Crystal & System & Method & Remark & Isotropic component of the aluminum-27 hyperfine interaction [MHz] & Axial part b of the aluminum-27 hyperfine interaction (A∥ = A$_{iso}$ + 2b) [MHz] \\
\hline
AlN (aluminum nitride) & Sc-for-Al substitution adjacent to a Si-for-Al substitution, charge 0, spin 1/2, about C1 symmetry, nucleus: Al with 4 N at 1.87 to 1.90 Å, 5.29 Å from the atom with the most spin & PBEsol on HSE06 geometries & the isotropic part lacks core polarization & 33.7 & 0.67 \\
theta-alumina & Hf-for-Al substitution adjacent to a Hf-for-Al substitution, charge +1, spin 1/2, on the Al site with 6 O at a mean 1.93 Å and the Al site with 6 O at a mean 1.93 Å, about Cs symmetry, nucleus: Al with 4 O at 1.74 to 1.78 Å, 3.28 Å from the atom with the most spin, mean of 2 alike & r2SCAN on HSE06 geometries & the isotropic part lacks core polarization & 7.71 & 0.71 \\